{"formula": "ErIrSn", "sg": "P-62m, #189", "xc": "DFT-r2SCAN", "mean imaginary part of the interband dielectric function from 800 to 2500 nm": 23}
{"formula": "HfMn2Si2", "sg": "I4/mmm, #139", "xc": "DFT-r2SCAN", "mean imaginary part of the interband dielectric function from 800 to 2500 nm": 28}
{"formula": "Pd6Bi", "sg": "R-3m, #166", "xc": "DFT-r2SCAN", "mean imaginary part of the interband dielectric function from 800 to 2500 nm": 53}
{"formula": "NbNi2B2", "sg": "Cmc2_1, #36", "xc": "DFT-r2SCAN", "mean imaginary part of the interband dielectric function from 800 to 2500 nm": 45}
{"formula": "CoBiSb", "sg": "Pmn2_1, #31", "xc": "DFT-r2SCAN", "mean imaginary part of the interband dielectric function from 800 to 2500 nm": 20}
{"formula": "CaLa2ZrAs4", "sg": "P2/m, #10", "xc": "r2SCAN+rVV10", "mean imaginary part of the interband dielectric function from 800 to 2500 nm": 11}
{"formula": "LaCu2InSn", "sg": "P4/nmm, #129", "xc": "DFT-r2SCAN", "mean imaginary part of the interband dielectric function from 800 to 2500 nm": 24}
{"formula": "Hf6Sn2B", "sg": "P-62m, #189", "xc": "DFT-r2SCAN", "mean imaginary part of the interband dielectric function from 800 to 2500 nm": 26}
{"formula": "Ba2Ga2Sn3", "sg": "C2/m, #12", "xc": "DFT-r2SCAN", "mean imaginary part of the interband dielectric function from 800 to 2500 nm": 23}
{"formula": "PdSbSe3", "sg": "P2_1/m, #11", "xc": "r2SCAN+rVV10", "mean imaginary part of the interband dielectric function from 800 to 2500 nm": 28}
{"formula": "ZrNi2In5", "sg": "I4/mmm", "xc": "DFT-r2SCAN", "mean imaginary part of the interband dielectric function from 800 to 2500 nm": 28}
{"formula": "Ni3Ga2S2", "sg": "R-3m", "xc": "DFT-r2SCAN", "mean imaginary part of the interband dielectric function from 800 to 2500 nm": 24}
{"formula": "Ca3Pt2Ge3", "sg": "Cmcm, #63", "xc": "DFT-r2SCAN", "mean imaginary part of the interband dielectric function from 800 to 2500 nm": 23}